First-principles data

[optB86b-vdW on r2SCAN geometries] IrAl [No. 221], Nb replacing Ir: atomic magnetic moment of niobium = 0 Bohr magnetons